r²SCAN+rVV10 predicts that silver lead telluride (AgPb15Te24) (space group P1) has a modulus of rigidity of 14 GPa and an elastic modulus of 37 GPa. r2SCAN meta-GGA gives AlSSbZn (space group R3m) a modulus of rigidity of 31 GPa and an elastic modulus of 80 GPa. r2SCAN meta-GGA gives Sc4Se3Si (space group I4/mmm) a modulus of rigidity of 56 GPa and an elastic modulus of 138 GPa. r2SCAN meta-GGA predicts that scandium hafnium nitride (Sc2HfN3) (space group Immm) has a modulus of rigidity of 184 GPa and an elastic modulus of 439 GPa. r²SCAN+rVV10 predicts that F12H12HfO4Ta (space group P-1) has a modulus of rigidity of 10 GPa and an elastic modulus of 24 GPa. r2SCAN meta-GGA predicts that tantalum oxide (TaO2) (space group I41/a) has a modulus of rigidity of 97 GPa and an elastic modulus of 258 GPa. r²SCAN+rVV10 predicts that calcium lead selenide (Ca3PbSe4) (space group R-3m) has a modulus of rigidity of 34 GPa and an elastic modulus of 85 GPa. r2SCAN meta-GGA predicts that Gd8TaNb7O32 (space group C2) has a modulus of rigidity of 62 GPa and an elastic modulus of 162 GPa. r²SCAN+U+rVV10 gives orthorhombic Ca3Mn2O7 (space group Cmc21) a modulus of rigidity of 88 GPa and an elastic modulus of 225 GPa. r2SCAN meta-GGA predicts that yttrium niobium carbide (Y2Nb2C3) (space group C2/m) has a modulus of rigidity of 109 GPa and an elastic modulus of 264 GPa. r2SCAN meta-GGA predicts that lithium niobium selenide (LiNb2Se4) (space group P-3m1) has a modulus of rigidity of 29 GPa and an elastic modulus of 72 GPa. r2SCAN meta-GGA predicts that barium zirconium oxide (Ba2Zr2O5) (space group P4/mmm) has a modulus of rigidity of 79 GPa and an elastic modulus of 194 GPa. r2SCAN meta-GGA gives yttrium manganese cobalt boride (YMnCo3B) (space group P6/mmm) a modulus of rigidity of 45 GPa and an elastic modulus of 121 GPa. r2SCAN meta-GGA gives spinel CdIn2Se4 (space group Fd-3m) a modulus of rigidity of 19 GPa and an elastic modulus of 52 GPa. r2SCAN meta-GGA gives yttrium zirconium nitride (YZr4N5) (space group C2/m) a modulus of rigidity of 155 GPa and an elastic modulus of 384 GPa. r2SCAN meta-GGA predicts that barium scandium oxide (BaScO3) (space group Pm-3m) has a modulus of rigidity of 49 GPa and an elastic modulus of 131 GPa.